Within DFT (r2SCAN), LiCu₂Sn [P6₃/mmc, No. 194] is found to have a volume of 15.0 Å³/atom.
SmBN₂ [R3̄m, No. 166] was studied in PBEsol, at 300 K with vibrations, where its volume at 300 K with vibrations by PBEsol equals 15.03 Å³ per atom.
D024 TiPt3 [P63/mmc] (wavelength: 633, thickness: 10) was studied in DFT (r2SCAN), where its yellowness b* equals -5, its chroma C* equals 5, its share of sunlight that a flat surface absorbs equals 39 %, its transmittance of daylight through a film 10 nm thick equals 9 %, its width of the hyperbolic range of photon energy equals 0.00 eV and its contrast of the reflectance between polarisations at 633 nm equals 0 points.
TiNb10Cu [P4mm] was studied in DFT (r2SCAN), where its density equals 8.27 g/cm³, its energy above competing phases equals 36 meV/atom, its cohesive energy equals 6.04 eV/atom and its states at Fermi level equals 1.29 per eV per atom.
CsCl-type ScCd was studied in DFT (r2SCAN), where its spin polarisation of the current, negative for the minority spin equals 0.0 %, its lowest plasma frequency of any direction equals 4.41 eV, its highest plasma frequency of any direction equals 4.41 eV, its resistivity times mean free path equals 11.8 10⁻¹⁶ Ω m², its resistivity times mean free path, along the best axis equals 11.8 10⁻¹⁶ Ω m² and its resistivity times mean free path, along the worst axis equals 11.8 10⁻¹⁶ Ω m².
YTe₂ [P4/nmm, No. 129] was studied in DFT (PBEsol), where its density equals 6.80 g/cm³ and its states at Fermi level equals 0.19 per eV per atom.
Within DFT (r2SCAN), Y₂MgH₂ [I4/mmm, No. 139] is found to have a phonon-limited resistivity at 300 K of 25.2 μΩ cm.
Within r2SCAN+rVV10, Be(N₃)Br [C2/c, No. 15] is found to have a formation energy of -0.28 eV/atom.